Calculated properties

We ran r²SCAN+D3(BJ) on a sheet of 2H beta-GaSe (1 layer) and found that its conduction-band effective mass is 0.17 m_0. When a sheet of WMoS3Se in Cm (2 layers) is calculated with PBE+D3(BJ) (remark: doubtful), the conduction-band effective mass is 0.80 m_0. When InGaSSe in P63mc is calculated with r²SCAN+D3(BJ), the conduction-band effective mass is 0.16 m_0. We ran rVV10 on MgSn2Ge3O6 in Pmm2 and found that its conduction-band effective mass is 0.75 m_0.